Calculated properties

According to rev-vdW-DF2//r2SCAN+rVV10, the reaction Sc* + F* + CH3OH(g) → Sc(OCH3)* + HF(g) at a top Sc atom (originally bonded to 5 F) on (100) ScF₃ at the fivefold site (in-plane supercell area: 1.62 nm2) (remark: not checked against measurements) has a reaction energy of the ligand's uptake of 0.34 eV.
According to r2SCAN+rVV10, the reaction Hf* + F* + C2H6(g) → Hf(C2H5)* + HF(g) at a top Hf atom (originally bonded to 6 F) on amorphous HfF₄ model (in-plane supercell area: 1.39 nm2) (remark: not checked against measurements; one site of one small amorphous model) has a reaction energy of the ligand's uptake of 2.39 eV.
At the HSE06-D3(BJ)//r2SCAN+rVV10 level, the reaction Zr(HCOO)2* + F* + HCOOH(g) → Zr(HCOO)3* + HF(g) at a top Zr atom (originally bonded to already come out onto the surface, 6.4 Å from its site, and has 6 F) on fluorinated monoclinic ZrO2(-111), with 18.0 F per nm² (in a rebuilt form of the surface, 1.33 nm² cell) (remark: not checked against measurements; includes a rearrangement of the surface; the surface has many rebuilt forms, and lower ones may exist; the surface is metastable, as it has a lower form) shows a reaction energy of the ligand's uptake of 0.04 eV.
According to HSE06-D3(BJ)//r2SCAN+rVV10, the reaction Al(CH3)2* + F* + CH4(g) → Al(CH3)3* + HF(g) at a top Al atom (originally bonded to 5 F) on five-coordinate site of α-AlF₃(01-12) (in-plane supercell area: 1.92 nm2) (remark: not checked against measurements; a state may be metastable; includes a rearrangement of the surface) has a reaction energy of the ligand's uptake of 2.80 eV.
At the RPBE//r2SCAN+rVV10 level, the reaction SnCl2* + F* + SiCl4(g) → SnCl3* + SiFCl3(g) at a top Sn atom (originally bonded to 6 F) on SnF₄ surface with (001) orientation (in-plane supercell area: 1.65 nm2) (remark: not checked against measurements; a state may be metastable) shows a reaction energy of the ligand's uptake of -0.01 eV.
At the HSE06-D3(BJ)//r2SCAN+rVV10 level, the reaction Hf* + F* + SiCl4(g) → HfCl* + SiFCl3(g) at a top Hf atom (originally bonded to 5 F and 1 O) on amorphous HfO₂ surface with an F coverage of 6.7 nm⁻² (in-plane supercell area: 1.19 nm2) (remark: not checked against measurements; one patch of a glass that a learned potential made; the surface is metastable, as it has a lower form) shows a reaction energy of the ligand's uptake of -0.38 eV.
At the ωB97M-V//r2SCAN+rVV10 level, the reaction Al* + F* + Zn(C2H5)2(g) → Al(C2H5)* + ZnF(C2H5)(g) at a top Al atom (originally bonded to 3 O and 3 F) on fluorinated α-Al₂O₃(0001) with 15.3×10¹⁴ F/cm² (in-plane supercell area: 1.37 nm2) (remark: not checked against measurements) shows a reaction energy of the ligand's uptake of 1.88 eV.
At the r2SCAN+rVV10 level, the reaction Ir(acac)* + Hacac(g) → Ir(acac)2* + 0.5 H2(g) at the added Ir atom (originally bonded to 3 Ir) on Ir(111) with a single adatom (in-plane supercell area: 1.59 nm2) (remark: not checked against measurements) shows a reaction energy of the ligand's uptake of -1.48 eV.
At the HSE06-D3(BJ)//r2SCAN+rVV10 level, the reaction Zr* + F* + CH4(g) → Zr(CH3)* + HF(g) at the added Zr atom (originally bonded to 6 F) on β-ZrF₄(100) + 1 ZrF₄ unit (in-plane supercell area: 1.54 nm2) (remark: not checked against measurements) shows a reaction energy of the ligand's uptake of 2.24 eV.
At the rev-vdW-DF2//r2SCAN+rVV10 level, the reaction Ga(HCOO)2* + F* + HCOOH(g) → Ga(HCOO)3* + HF(g) at a top Ga atom (originally bonded to 5 F) on (01-12) GaF₃ at the fivefold site (in-plane supercell area: 2.01 nm2) (remark: not checked against measurements; a state may be metastable) shows a reaction energy of the ligand's uptake of 0.41 eV.
According to rev-vdW-DF2//r2SCAN+rVV10, the reaction ZnH* + F* + SiH4(g) → ZnH2* + SiH3F(g) at a top Zn atom (originally bonded to 5 F) on ZnF₂ surface with (110) orientation (in-plane supercell area: 1.65 nm2) (remark: not checked against measurements; a state may be metastable) has a reaction energy of the ligand's uptake of 0.14 eV.
According to rev-vdW-DF2//r2SCAN+rVV10, the reaction Pd* + TMEDA(g) → Pd(TMEDA)* (TMEDA = tetramethylethylenediamine) at a top Pd atom (originally bonded to 4 Cl) on alpha-PdCl₂(110) (in-plane supercell area: 1.55 nm2) (remark: not checked against measurements) has a reaction energy of the ligand's uptake of -1.44 eV.
According to HSE06-D3(BJ)//r2SCAN+rVV10, the reaction Zr(py)* + pyridine(g) → Zr(py)2* (py = pyridine) at a top Zr atom (originally bonded to 6 F) on β-ZrF₄(100) slab (in-plane supercell area: 1.54 nm2) (remark: not checked against measurements; a state may be metastable) has a reaction energy of the ligand's uptake of -0.93 eV.
According to rev-vdW-DF2//r2SCAN+rVV10, the reaction La(CH3)2* + F* + Al(CH3)3(g) → La(CH3)3* + AlF(CH3)2(g) at a top La atom (originally bonded to 9 F) on LaF₃ surface with (0001) orientation (in-plane supercell area: 1.33 nm2) (remark: not checked against measurements) has a reaction energy of the ligand's uptake of 1.28 eV.
At the HSE06-D3(BJ)//r2SCAN+rVV10 level, the reaction Ga(Me2amd)* + H(Me2amd)(g) → Ga(Me2amd)2* + H* (on O) (Me2amd = N,N'-dimethylacetamidinate) at a top Ga atom (originally bonded to 3 O) on Ga₂O₃(010) (β phase, bare surface) (in-plane supercell area: 1.37 nm2) (remark: not checked against measurements; a state may be metastable; the surface is metastable, as it has a lower form) shows a reaction energy of the ligand's uptake of -2.53 eV.
According to rev-vdW-DF2//r2SCAN+rVV10, the reaction In* + F* + Sn(acac)2(g) → In(acac)* + SnF(acac)(g) at a top In atom (originally bonded to 3 O and 3 F) on fluorinated bixbyite In2O3(111), with 3.4 F per nm² (1.78 nm² cell) (remark: not checked against measurements; a state may be metastable) has a reaction energy of the ligand's uptake of -0.42 eV.
According to HSE06-D3(BJ)//r2SCAN+rVV10, the reaction Ni(NH3)* + NH3(g) → Ni(NH3)2* at a top Ni atom (originally bonded to 5 Cl) on NiCl2(10-14) (1.44 nm² cell) (remark: not checked against measurements) has a reaction energy of the ligand's uptake of -0.72 eV.
At the ωB97M-V//r2SCAN+rVV10 level, the reaction Al* + F* + CH4(g) → Al(CH3)* + HF(g) at a top Al atom (originally bonded to 4 F and 2 O) on amorphous AlOF model (on a reconstructed surface, cell area 1.39 nm²) (remark: not checked against measurements; one site of one small amorphous model) shows a reaction energy of the ligand's uptake of 2.09 eV.
At the HSE06-D3(BJ)//r2SCAN+rVV10 level, the reaction SnCl3* + F* + HCl(g) → SnCl4* + HF(g) at a top Sn atom (originally bonded to 5 O and 1 F) on fluorinated rutile SnO2(110), with 9.3 F per nm² (1.29 nm² cell) (remark: not checked against measurements; a state may be metastable; sensitive to the slab's thickness; the last uptake includes an O atom's return to its site) shows a reaction energy of the ligand's uptake of 0.55 eV.
At the r2SCAN+rVV10 level, the reaction Co(Me2amd)* + H(Me2amd)(g) → Co(Me2amd)2* + 0.5 H2(g) (Me2amd = N,N'-dimethylacetamidinate) at the added Co atom (originally bonded to 3 Co) on Co(0001) with a single adatom (in-plane supercell area: 1.31 nm2) (remark: not checked against measurements; a state may be metastable) shows a reaction energy of the ligand's uptake of -1.82 eV.
According to RPBE//r2SCAN+rVV10, the reaction Zn(OCH3)* + CH3OH(g) → Zn(OCH3)2* + H* (on O) at a top Zn atom (originally bonded to 3 O) on clean wurtzite ZnO(10-10) surface (in-plane supercell area: 1.34 nm2) (remark: not checked against measurements; a state may be metastable) has a reaction energy of the ligand's uptake of -0.66 eV.
According to ωB97M-V//r2SCAN+rVV10, the reaction Fe* + HCOOH(g) → Fe(HCOO)* + H* (on O) at a top Fe atom (originally bonded to 5 O) on bare (01-12) face of alpha-phase Fe₂O₃ (in-plane supercell area: 1.35 nm2) (remark: not checked against measurements) has a reaction energy of the ligand's uptake of -2.48 eV.